Q: What does r²SCAN+rVV10 give for C16H11ClN2OS2 in P-1?
A: The electron effective mass along a direction 11° from [100] is 4.0 m_0, the effective electron mass at 10° to the [111] direction is 11 m_0 and the effective electron mass at 19° to the [111̄] direction is 38 m_0.

Q: What does r²SCAN give for monoclinic IrPSe in P2₁/c?
A: The distance between the nearest iridium and phosphorus atoms is 2.33 Å and the distance between the nearest phosphorus and selenium atoms is 2.36 Å.

Q: What does r²SCAN give for HoPtSi in Pnma?
A: The reflectance at 450 nm is 39 %, the reflectance at 550 nm is 45 %, the reflectance at 633 nm is 45 % and the reflectance at 650 nm is 45 %.

Task: estimate the r²SCAN result for tetragonal EuPd₂Si₂ in I4/mmm.
Answer: europium electric field gradient (Vzz) -1.29 ×10²¹ V/m², Eu quadrupolar asymmetry parameter ηQ 0.01, Eu quadrupolar coupling magnitude 28.1 MHz, highest Eu NQR frequency 8.44 MHz, palladium electric field gradient (Vzz) 1.12 ×10²¹ V/m² and Pd quadrupolar asymmetry parameter ηQ 0.02

Task: estimate the r²SCAN+rVV10 shifted to the HSE06 gap result for monoclinic Cs₂NbBr₄F₂ in C2/m.
Answer: index of refraction at 589 nm along a principal axis tilted 10° from a 1.70, refractive index along the b axis at 589 nm 1.84 and n(589 nm) nearly ⊥ ab 1.84

Task: estimate the r²SCAN+rVV10 result for K4EuP2S8 in Ibam.
Answer: K/μ 1.63, vl 4.15 km s⁻¹, vt 2.41 km s⁻¹, vm 2.68 km s⁻¹, characteristic Debye temperature Θ 271 K and minimum lattice thermal conductivity κ_min 0.58 W m⁻¹ K⁻¹

Task: estimate the r²SCAN result for tetragonal Ba₂RhPtGa in P4/nmm.
Answer: 5p orbital population per Ba atom (occupied states) 6.0, barycentre of the filled part of the Ba 5p band referenced to the Fermi energy -13.68 eV, 4d orbital population per Rh atom (occupied states) 8.5, barycentre of the filled part of the Rh 4d band referenced to the Fermi energy -2.28 eV, 5d orbital population per Pt atom (occupied states) 9.6 and barycentre of the filled part of the Pt 5d band referenced to the Fermi energy -2.52 eV

Q: What does r²SCAN give for orthorhombic MnFe₅ in Cmmm?
A: The C44 is 121 GPa, the C55 is 110 GPa and the C66 is 23.4 GPa.

Task: estimate the r²SCAN+rVV10 result for Sr3AsN in P21/m.
Answer: calculated smallest direct gap 0.66 eV

Q: What does r²SCAN give for orthorhombic Sr₂PdCuGa₄ in Amm2?
A: The distance between the nearest copper and gallium atoms is 2.48 Å, the distance between the nearest palladium and gallium atoms is 2.58 Å, the distance between the nearest strontium and palladium atoms is 3.13 Å and the distance between the nearest strontium and copper atoms is 3.14 Å.

Task: estimate the r²SCAN result for Pd3PtAs2 in Cmc21.
Answer: bare conduction-electron plasma energy Ep 2.93 eV, smallest principal Drude plasma energy ħω_p 2.69 eV, position of the lowest plasmon resonance 17.49 eV, plasmonic figure of merit −ε′/ε″ at 633 nm 0.14, solar absorptance of an opaque sample 40 % and daylight transmittance of a 10 nm film 23 %

Task: estimate the r²SCAN result for trigonal BiNiIO₆ in P3̄1c.
Answer: Néel temperature TN 4.6 K, magnetic transition temperature from mean-field theory (MFT) 9.0 K, Curie-Weiss temperature θCW -21 K, magnon bandwidth W 3.8 meV, speed of the fastest magnons 2.5 km s⁻¹ and min. magnon speed 0.53 km s⁻¹

Q: What does r²SCAN give for Y6CoS5 in C2/m?
A: The ωp is 1.48 eV, the rms band velocity at the Fermi level is 2.40 ×10⁵ m/s, the electrical resistivity times electron MFP is 57.4 ×10⁻¹⁶ Ω m², the lowest free-carrier plasma energy is 1.27 eV, the largest principal value of ωp is 1.63 eV and the resistivity–mean free path product along the best axis is 48.1 ×10⁻¹⁶ Ω m².

Q: What does r²SCAN give for orthorhombic Sc₂P in Pnma?
A: The slope of ln(magnetic moment) vs. ln(volume) is -1.07 and the incompressibility K is 98.9 GPa.

Q: What does r²SCAN give for orthorhombic La₂Fe₅B₄ in Fmmm?
A: The volume per atom is 13 Å³/atom.

Task: estimate the r²SCAN result for monoclinic Ca₈Mg₂Pd in C2/m.
Answer: distance between the nearest calcium and palladium atoms 2.87 Å and distance between the nearest calcium and magnesium atoms 3.37 Å